We ran r2SCAN on the Si vacancy on Rh-terminated Pnma Rh2Si(100) (unreconstructed surface, lowest-energy termination) (remark: not checked against measurements) and found that its Vineyard attempt frequency (along [010]) is 25 THz and its magnitude of the saddle's imaginary frequency (along [010]) is 3.6 THz.
When the Si vacancy on Ni/Si-terminated δ-Ni2Si(001) (unreconstructed surface, lowest-energy termination) is calculated with r2SCAN (remark: not checked against measurements; its lowest form is Si vacancy plus Ni vacancy plus Ni adatom; a lower form of the defect may exist; may not be converged with the cell's size; this ideal face wouldn't be stable in equilibrium), the Vineyard attempt frequency (along [010]) is 120 THz and the magnitude of the saddle's imaginary frequency (along [010]) is 2.0 THz.